Q: What does DFT-LDA give for Cr2FeS4 [C2/m]?
A: The electronic DOS in a window of about ±0.2 eV centered on the Fermi energy is 0.750 states/eV per atom.

Task: estimate the r2SCAN+SOC result for PbZn2AuCa [I4mm].
Answer: electronic DOS in a window of about ±0.2 eV centered on the Fermi energy 0.412 states/eV per atom